Simulation summary

According to r²SCAN+rVV10, an unsupported (110) thin film of polar orthorhombic HfO2 (space group Pmn21) with a thickness of 5 metal-atom layers (orientation given for a 3.4 × 5.1 × 3.8 Å bulk cell, each surface carrying 2 adsorbed H2O per 47 Å²) (remark: not checked against measurements; sensitive to the arrangement of H) has an average bond length of OH bonded to 2 cations on the surface with the lower vacuum level of 2.12 angstrom and an avg. Bader charge of 2-fold cation-coordinated OH on the slab face with lower E_vac of -0.68 e. At the r²SCAN+rVV10 level, a nonpolar o-phase (Pbcn) ZrO2 (011) film with 8 layers of metal ions and vacuum on both sides (orientation given for a 5.0 × 5.6 × 5.2 Å bulk cell, each surface carrying 3 adsorbed H2O per 38 Å²) (remark: not checked against measurements; the Pbcn crystal isn't quite a minimum; sensitive to the arrangement of H) shows an average bond length of OH bonded to 2 cations on the surface with the lower vacuum level of 2.20 angstrom, an avg. Bader charge of 2-fold cation-coordinated OH on the slab face with lower E_vac of -0.71 e, an average bond length d of H2O with 1 cation neighbor on the lower-vacuum-level side of 2.35 angstrom and an average H2O Bader charge on the termination with the lower vacuum level (species bound to 1 cation) of -0.01 e. According to r²SCAN+rVV10, a free-standing (101) film of 5 cation layers cut from tetragonal (P42/nmc) Hf0.5Zr0.5O2 (indexed on a 3.6 × 3.6 × 5.2 Å cell, Hf and Zr in alternate planes, with 1 H2O taken up on each face per 45 Å² cell) (remark: not checked against measurements; sensitive to the arrangement of H) has an avg. bond length of OH bound to 2 cations (higher-E_vac face) of 2.20 angstrom and an average Bader charge q(OH) at sites with 2 nearest-neighbour cations on the face of higher vacuum level of -0.70 e.